Computed values

We ran PBEsol on r²SCAN geometries on C on O's site (in the electrode's outer plane; nearest its centre are C at 0.0 Å, N at 1.4 Å and Ti at 2.1 Å) in a stack of TiN(001)/a-Ta<sub>2</sub>O<sub>5</sub>/TiN(001) stack with 5.2 extra O atoms per nm² (remark: atoms' shifts narrowly missed their lab check; one small model of the interface; includes a wider rearrangement of the stack; atoms move off their sites) and found that its initial-state N 1s binding-energy shift caused by the defect (one atom 1.4 Å from the defect's centre) is 0.71 eV, its initial-state Ti 2p binding-energy shift caused by the defect (one atom 2.1 Å from the defect's centre) is -0.05 eV, its initial-state Ti 2p binding-energy shift caused by the defect (one atom 2.2 Å from the defect's centre, the 3rd highest in value of 3 sorts there) is -0.50 eV, its initial-state Ti 2p binding-energy shift caused by the defect (one atom 2.2 Å from the defect's centre, the 2nd highest in value of 3 sorts there) is 0.00 eV, its initial-state Ti 2p binding-energy shift caused by the defect (one atom 2.2 Å from the defect's centre, the highest in value of 3 sorts there) is 0.18 eV and its initial-state Ti 2p binding-energy shift caused by the defect (one atom 2.3 Å from the defect's centre) is -0.05 eV.
We ran PBEsol on r²SCAN geometries on interstitial B (1.2 Å outside the electrode's outer plane; nearest its centre are B at 0.0 Å, O at 1.4 Å and O at 1.4 Å) in a stack of monoclinic ZrO<sub>2</sub>(010) slab contacted on both sides by TiN(001), with a surplus of 5.5 O atoms nm⁻² (remark: atoms' shifts narrowly missed their lab check; one small model of the interface; includes a wider rearrangement of the stack) and found that its initial-state N 1s binding-energy shift caused by the defect (one atom 3.3 Å from the defect's centre, the lower in value of 2 sorts there) is -0.14 eV, its initial-state N 1s binding-energy shift caused by the defect (one atom 3.3 Å from the defect's centre, the higher in value of 2 sorts there) is 0.16 eV, its initial-state O 1s binding-energy shift caused by the defect (one atom 3.3 Å from the defect's centre) is -0.07 eV and its initial-state Ti 2p binding-energy shift caused by the defect (one atom 3.5 Å from the defect's centre) is 0.08 eV.
We ran PBEsol on HSE06 geometries on an N dangling bond (backed by three Ga) (charge 0; spin moment 1 μB; 1.2 Å into the GaN from the interface at the N face (000-1) of GaN; nearest its centre are N at 0.0 Å, Ga at 1.9 Å and Ga at 1.9 Å) in a stack of Al<sub>2</sub>SiO<sub>5</sub>/GaN(0001) interface (remark: atoms' shifts narrowly missed their lab check; one small model of the interface) and found that its initial-state N 1s binding-energy shift caused by the defect (mean over 4 atoms 3.2 Å from the defect's centre) is -0.02 eV, its initial-state N 1s binding-energy shift caused by the defect (one atom 3.3 Å from the defect's centre) is -0.02 eV, its initial-state O 1s binding-energy shift caused by the defect (one atom 3.3 Å from the defect's centre) is -0.08 eV, its initial-state O 1s binding-energy shift caused by the defect (one atom 3.5 Å from the defect's centre) is -0.10 eV and its initial-state Al 2p binding-energy shift caused by the defect (one atom 3.6 Å from the defect's centre) is -0.05 eV.
We ran PBEsol on HSE06 geometries on an N vacancy (charge +3; 1.3 Å into the GaN from the interface at the Ga face (0001) of GaN; nearest its centre are O at 0.2 Å, Ga at 1.8 Å and Ga at 2.0 Å) in a stack of SiO<sub>2</sub> on polar-face GaN (remark: atoms' shifts narrowly missed their lab check; one small model of the interface; includes a wider rearrangement of the stack; atoms move off their sites) and found that its initial-state N 1s binding-energy shift caused by the defect (one atom 3.1 Å from the defect's centre, the lower in value of 2 sorts there) is 1.10 eV, its initial-state N 1s binding-energy shift caused by the defect (one atom 3.1 Å from the defect's centre, the higher in value of 2 sorts there) is 1.87 eV, its initial-state N 1s binding-energy shift caused by the defect (one atom 3.2 Å from the defect's centre, the 3rd highest in value of 3 sorts there) is 0.89 eV, its initial-state N 1s binding-energy shift caused by the defect (mean over 2 atoms 3.2 Å from the defect's centre, the 2nd highest in value of 3 sorts there) is 0.97 eV, its initial-state N 1s binding-energy shift caused by the defect (mean over 2 atoms 3.2 Å from the defect's centre, the highest in value of 3 sorts there) is 1.12 eV and its initial-state O 1s binding-energy shift caused by the defect (one atom 3.2 Å from the defect's centre) is 1.36 eV.
When interstitial H (charge +1; 5.1 Å into the Al0.25Ga0.75N from the interface at the N face (000-1) of Al0.25Ga0.75N; nearest its centre are H at 0.0 Å, N at 1.0 Å and Ga at 2.0 Å) in a stack of SiO<sub>2</sub> on polar-face Al<sub>0.25</sub>Ga<sub>0.75</sub>N is calculated with PBEsol on HSE06 geometries (remark: atoms' shifts narrowly missed their lab check; one small model of the interface), the initial-state N 1s binding-energy shift caused by the defect (one atom 1.0 Å from the defect's centre) is 0.69 eV, the initial-state Ga 2p binding-energy shift caused by the defect (one atom 2.0 Å from the defect's centre) is 0.98 eV, the initial-state Al 2p binding-energy shift caused by the defect (one atom 2.3 Å from the defect's centre) is 0.28 eV, the initial-state Ga 2p binding-energy shift caused by the defect (one atom 2.4 Å from the defect's centre) is 0.33 eV, the initial-state Ga 2p binding-energy shift caused by the defect (one atom 2.5 Å from the defect's centre) is 0.34 eV and the initial-state N 1s binding-energy shift caused by the defect (one atom 2.5 Å from the defect's centre) is 0.53 eV.
We ran PBEsol on HSE06 geometries on a Si dangling bond (backed by three N) with added Br (charge 0; 2.6 Å into the amorphous Si3N4 from the interface; nearest its centre are Br at 1.1 Å, Si at 1.1 Å and N at 2.3 Å) in a stack of Si<sub>3</sub>N<sub>4</sub> capped with SiO<sub>2</sub> (remark: atoms' shifts narrowly missed their lab check; one small model of the interface) and found that its initial-state N 1s binding-energy shift caused by the defect (one atom 3.1 Å from the defect's centre) is -0.31 eV, its initial-state O 1s binding-energy shift caused by the defect (one atom 3.2 Å from the defect's centre) is -0.01 eV, its initial-state Si 2p binding-energy shift caused by the defect (one atom 3.4 Å from the defect's centre) is 0.05 eV, its initial-state Si 2p binding-energy shift caused by the defect (one atom 3.5 Å from the defect's centre) is 0.07 eV, its initial-state N 1s binding-energy shift caused by the defect (one atom 3.5 Å from the defect's centre) is 0.03 eV and its initial-state Si 2p binding-energy shift caused by the defect (one atom 3.8 Å from the defect's centre) is 0.07 eV.
We ran PBEsol on r²SCAN geometries on F on N's site (in the electrode's outer plane; nearest its centre are F at 0.0 Å, Ti at 2.3 Å and Ti at 2.3 Å) in a stack of (010)-oriented monoclinic HfO<sub>2</sub> between two (001)-oriented TiN electrodes (remark: atoms' shifts narrowly missed their lab check; one small model of the interface; the stack has a lower, rebuilt form) and found that its initial-state N 1s binding-energy shift caused by the defect (mean over 3 atoms 3.0 Å from the defect's centre, the higher in value of 2 sorts there) is 0.11 eV, its initial-state O 1s binding-energy shift caused by the defect (mean over 2 atoms 3.1 Å from the defect's centre) is 0.12 eV and its initial-state N 1s binding-energy shift caused by the defect (one atom 3.1 Å from the defect's centre) is 0.04 eV.
When an N dangling bond (backed by three Ga) (charge -1; 0.9 Å into the GaN from the interface at the N face (000-1) of GaN; nearest its centre are N at 0.0 Å, Ga at 1.8 Å and Ga at 1.8 Å) in a stack of Si3N4 on the polar faces of GaN is calculated with PBEsol on HSE06 geometries (remark: atoms' shifts narrowly missed their lab check; one small model of the interface), the initial-state N 1s binding-energy shift caused by the defect (one atom 0.0 Å from the defect's centre) is -1.82 eV, the initial-state Ga 2p binding-energy shift caused by the defect (mean over 2 atoms 1.8 Å from the defect's centre) is -0.85 eV, the initial-state Ga 2p binding-energy shift caused by the defect (one atom 1.9 Å from the defect's centre) is -0.82 eV, the initial-state Ga 2p binding-energy shift caused by the defect (one atom 3.0 Å from the defect's centre) is -0.47 eV, the initial-state N 1s binding-energy shift caused by the defect (one atom 3.0 Å from the defect's centre) is -0.55 eV and the initial-state N 1s binding-energy shift caused by the defect (mean over 2 atoms 3.1 Å from the defect's centre, the lower in value of 2 sorts there) is -0.54 eV.